First-principles data

Calculations on CdMnTe2 in R3m with PBE (remark: not the ground state) yield a net moment of 1.25 μB/atom.

Calculations on Co3AlFe2 in P-3m1 with PBE yield a net moment of 1.61 μB/atom.

Calculations on FePt2Ni in R3m with revPBE yield a net moment of 1.01 μB/atom.

With PBEsol, we obtain for the (1 1 0) surface of RuCoNiAl in F-43m (8.1 Å film) (remark: doubtful) a net moment of 0.61 μB/atom.

Calculations on TiCo6Si3Ge3 in P3m1 with LDA yield a net moment of 0.00 μB/atom.

Calculations on a nanosheet of Fe2NiSe3 in P21/m (1 layer) with rev-vdW-DF2 yield a net moment of 0.00 μB/atom.

Calculations on rocksalt cobalt monohydride with vdW-DF-cx yield a net moment of 0.55 μB/atom.

Calculations on the (110) surface of Cs2NaFeF6 in Fm-3m (9.2 Å film) with PBEsol yield a net moment of 0.50 μB/atom.

Calculations on a nanosheet of MnFePBr in Pmm2 (2 layers) with rVV10 yield a net moment of 0.98 μB/atom.

Calculations on FeCo in Pm-3m with PBEsol yield a net moment of 2.22 μB/atom. Experiment gives it a saturation moment per atom of 2.35 μB (CuZn type, 0 K, ordered state).

With LDA, we obtain for Fe2PtNi in Pmmm a net moment of 1.55 μB/atom.

With PBEsol, we obtain for the (1 0 0) surface of VTaO4 in Cmmm (6.6 Å film) a net moment of 0.28 μB/atom.

Calculations on the (001) surface of Ni2Cu3 in C2/m (5.3 Å film) with PBEsol yield a net moment of 0.14 μB/atom.

Calculations on MnMoO4 in P2/c with PBE (remark: not the ground state) yield a net moment of 0.46 μB/atom.

With PBEsol, we obtain for CoCu3 in P4/mmm a net moment of 0.41 μB/atom.

With LDA, we obtain for the (1 0 0) surface of ThCo2As2 in P4/nmm (8.3 Å film) a net moment of 0.06 μB/atom.